Simulation summary

| Formula | Space group | Functional | Energy of formation [eV/atom] |
|---|---|---|---|
| ErF6NaSr | P3, no. 143 | r2SCAN | -4.11 |